| Formula | Symmetry | Case | Theory | Result |
|---|---|---|---|---|
| LaPdGeN | P4/nmm | - | PET-OMat-S (machine-learned potential) | elastic constant C44 63.52 GPa; Poisson's ratio (Hill average) 0.337 |
| tetragonal BaMgBi2 | I4/mmm, No. 139 | - | GGA-PBEsol | elastic constant C44 23.99 GPa; Poisson's ratio (Hill average) 0.210; longitudinal speed of sound in a polycrystal 3.021 km/s; transverse speed of sound in a polycrystal 1.831 km/s; elastic Debye temperature 187.6 K |
| tetragonal Ca5Au4Cd | P4/mmm, No. 123 | - | SevenNet-0 (machine-learned potential) | elastic constant C44 16.83 GPa; Poisson's ratio (Hill average) 0.339; longitudinal speed of sound in a polycrystal 2.951 km/s; transverse speed of sound in a polycrystal 1.456 km/s; elastic Debye temperature 165.9 K |
| rhombohedral Cd2Zn5S4Se3 | R3m, No. 160 | - | PET-MAD-S 1.6 (machine-learned potential) | elastic constant C44 21.21 GPa; Poisson's ratio (Hill average) 0.323; longitudinal speed of sound in a polycrystal 4.469 km/s; transverse speed of sound in a polycrystal 2.287 km/s; elastic Debye temperature 270.3 K |
| tetragonal ordered Mg0.6Hg0.4S | I-4m2, No. 119 | keeping the Mg3Hg2Se5 lattice | PET-MAD-S 1.6 (machine-learned potential) | elastic constant C44 26.83 GPa; Poisson's ratio (Hill average) 0.230; longitudinal speed of sound in a polycrystal 3.854 km/s; transverse speed of sound in a polycrystal 2.282 km/s; elastic Debye temperature 248.7 K |
| hexagonal Co4Fe3Pd | P-6m2, No. 187 | - | MACE-MPA-0 (machine-learned potential) | elastic constant C44 40.92 GPa; Poisson's ratio (Hill average) 0.347; longitudinal speed of sound in a polycrystal 4.982 km/s; transverse speed of sound in a polycrystal 2.412 km/s; elastic Debye temperature 352.4 K |
| LaW2Si2C | P4/mmm | - | MACE-MPA-0 (machine-learned potential) | elastic constant C44 81.20 GPa; Poisson's ratio (Hill average) 0.295; longitudinal speed of sound in a polycrystal 5.619 km/s; transverse speed of sound in a polycrystal 3.032 km/s; elastic Debye temperature 395.9 K |
| Re3Pt12Cu | P4/mmm | - | SevenNet-0 (machine-learned potential) | elastic constant C44 61.58 GPa; Poisson's ratio (Hill average) 0.417; longitudinal speed of sound in a polycrystal 4.022 km/s; transverse speed of sound in a polycrystal 1.515 km/s; elastic Debye temperature 206.7 K |